Compound  Case  Method  Remark  E(+1/0) − E$_{V}$, with E$_{V}$ of amorphous In$_{3}$GaZn$_{2}$O$_{8}$ [eV]
O vacancy near the amorphous HfO$_{2}$/amorphous In$_{3}$GaZn$_{2}$O$_{8}$ interface  a-In$_{3}$GaZn$_{2}$O$_{8}$ side of interface 1, d = 2.9 Å  HISS  one site in one model; a metastable level in HSE06; the glass itself may hold the carrier; the same calculation in HSE06 missed its lab check  2.92